{"compound": "As2 Ca1 Cu2", "space_group": "#164", "system": "keeping the CaMn2As2 lattice", "method": "DFT-HSE06", "remark": "without LO-TO splitting", "highest phonon wavenumber at q = 0 (without LO–TO splitting) [cm-1]": 160}
{"compound": "Co1 Ir2 Ta1", "space_group": "#119", "method": "HSE12s", "remark": "without LO-TO splitting", "highest phonon wavenumber at q = 0 (without LO–TO splitting) [cm-1]": 218}
{"compound": "Cd1 Se4 Sn1 Zn1", "space_group": "#82", "system": "+2% biaxial strain parallel to (001)", "method": "DFT-r2SCAN", "remark": "without LO-TO splitting", "highest phonon wavenumber at q = 0 (without LO–TO splitting) [cm-1]": 236}
{"compound": "Be1 S3 Se1 Zn3", "space_group": "#160", "method": "SevenNet-l3i5 (machine-learned potential)", "remark": "without LO-TO splitting", "highest phonon wavenumber at q = 0 (without LO–TO splitting) [cm-1]": 563}